compound	space group	system	theory	remark	result
InAlN2	No. 156	under 4.5 GPa	PBEsol	without LO-TO splitting	ω_max(Γ) 734 cm-1
K2MgHfO4	No. 12	-1% strain applied along the [001] axis	PBEsol	-	largest K–ligand distance in the first coordination shell 2.687 Å; mean ε_trans 0.214 %
V2SSe3	P3m1	+1% biaxial strain in the (0001) plane	LDA	-	mean density of states in a window of roughly ±0.2 eV centred on EF 0.711 states/eV per atom; spin polarization near EF -20.36 %; largest on-site spin moment 0.697 Bohr magnetons; average in-plane stress (tensile positive) 1.852 GPa
CdZn3S3Se	No. 156	-	r²SCAN	-	mh* (harmonic average over directions) 0.417 m_e